DFT results

grain boundary diffusion of P along the Σ5 (310)[001] symmetric tilt grain boundary in fcc Cu was studied in PBEsol (remark: the same calculation in r2SCAN missed its lab check), where its E_segr vs the solute in its ground-state site in bulk Cu (<0 = bound) equals -0.70 eV.